Computed values

formula  symmetry  case  functional  remark  result
the reaction C2H6* → C2H5* + H* on Al/Sc-terminated Al3Sc(111)  -  -  harmonic transition-state theory on rev-vdW-DF2  this method missed its lab check on barriers  log₁₀ of the forward rate constant kf (s⁻¹) at 200 °C -0.1; log₁₀ of the forward rate constant kf (s⁻¹) at 300 °C 2.0; log₁₀ of the forward rate constant kf (s⁻¹) at 400 °C 3.6; log10 of the site-normalized backward rate constant in s⁻¹ at unit coverages, 300 °C 3.5; log10 of the reaction probability per incident gas molecule at 300 °C -9.9
bare W(110)  -  ordered monolayer of the carboxylic acid C9H18O2 (R-COOH → RCOO* + ½ H2, R = octyl), 3.54 molecules per nm², 1 per cell  optB88-vdW on rev-vdW-DF2 geometries  not checked against measurements; noisy by about 0.05 eV  substrate workfunction (WF) before SAM deposition 5.06 eV
gas-phase dissociation RhCp(CO)(PF3)⁺ → Rh(CO)(PF3)⁺ + Cp  -  -  ωB97M-V//ωB97X-D3(BJ)  not checked against measurements  fragmentation energy at 0 K 4.00 eV
amorphous Al2O3 with 7.2 OH per nm², carrying the product of O-H* + Ru(EtCp)2 → O-Ru(EtCp)* + EtCpH  -  reaction Ru(EtCp)* + H2 → RuH(EtCp)* + H* (with that H on an atom that held the fragment), 1.11 nm² cell  HSE06-D3(BJ)//r2SCAN+rVV10  not checked against measurements; one patch of a glass that a learned potential made; the adsorbed molecule has a nearly broken bond; the slab has a lower form  activation energy Ea referenced to the adsorbed state 0.88 eV
MeOH adsorbed on hydroxylated wurtzite ZnO(0001), with 5.6 bridging OH per nm²  -  coverage 0.92 per nm², intact  r2SCAN+rVV10  the slab has an unscreened polarization field; a bond of the surface opens  net QTAIM charge of the adsorbate -0.02 e; vacuum level shift ΔE_vac due to adsorption 0.44 eV
RuO2/Ru(10-11) adsorption system  -  -  optB88-vdW//rev-vdW-DF2  the same calculation in rev-vdW-DF2 missed its lab check  Ead (negative = bound) -6.13 eV; energy of formation from Ru(s), H2O(g) and H2(g) -0.37 eV
freestanding rutile-type GeO2 (P42/mnm) nanosheet with (100) faces and a thickness of 5 cation layers  -  before adsorption  one-shot HSE06 on r2SCAN+rVV10 orbitals and geometries  this method missed its lab check; the k-mesh can miss a band edge  ionization energy from the bulk VBM averaged over both surfaces 9.54 eV
cleavage of the Si-O bond in the HSQ model cluster SiH2(OH)-OSiH3 by aqueous F⁻  -  3 additional explicit H₂O, etchant at 1 mol L⁻¹, associative reaction path  ωB97M-V/C-PCM//B3LYP-D4  this method missed its lab check  G(reactant complex) − G(separated reactants) at 25 °C 21.6 kJ/mol; Gibbs free energy change at 25 °C from the separated reactants to transition state 1 (Si-F bond-forming step) 38.7 kJ/mol; free energy ΔG of the reaction intermediate referenced to infinitely separated reactants (adduct, 25 °C) 15.7 kJ/mol; relative Gibbs energy of the post-reaction complex (25 °C, separated reactants as zero) 32.9 kJ/mol
gaseous PtBr2(CO)2⁺  -  doublet, cation of: dibromodicarbonylplatinum  ωB97X-D3(BJ)  -  Pt partial atomic charge (Hirshfeld) 0.37 e; Hirshfeld charge per Br atom 0.11 e; charge per CO ligand (Hirshfeld) 0.21 e; integrated spin density on the Pt atom (Hirshfeld partitioning) 0.01; Hirshfeld spin density on each bromine atom 0.49; net spin population on each carbon monoxide ligand by Hirshfeld partitioning 0.01
a-InGaZnO (In:Ga:Zn = 4:2:3)  -  Zn atom (bonded to 4 O; to 5 O without the defect; 2.73 Å from the defect) at interstitial H (charge -1; as a hydroxyl; nearest metals Zn at 2.3 Å, Ga at 2.3 Å, Zn at 2.6 Å, Zn at 2.7 Å and In at 2.7 Å)  r²SCAN  such values missed their lab check; a learned potential made the glass; metals trap two of the electrons, and in HSE06 such forms are almost never as stable as charge +1  ⁶⁷Zn C_Q 35.1 MHz; η (EFG) 0.32
interstitial C at the asymmetric 40.5° grain boundary (5 -14 3)/(-5 -13 6) (Σ23) in bcc Mo  -  site ranked 8 of 82 from the most stable by a learned potential, 0.66 solute atoms per nm²  RPBE  not checked against measurements  segregation energy, E_seg = E(segregated) − E(most stable site in bulk Mo) -1.86 eV
α-quartz SiO2  #154  complex of a substitutional tin impurity at the silicon site and a vacant oxygen site, charge +1, spin 1/2, about C1 symmetry, nucleus: O with 1 Si at 1.60 Å and 1 Sn at 1.94 Å, 1.94 Å from the atom with the most spin  HSE  this charge is never the stable one  ¹⁷O A-tensor eigenvalue of smallest magnitude -61.3 MHz; oxygen-17 hyperfine interaction tensor eigenvalue with the middle absolute value -62.0 MHz; oxygen-17 hyperfine interaction tensor eigenvalue farthest from zero -99.4 MHz; A_iso^core(¹⁷O) 8.85 MHz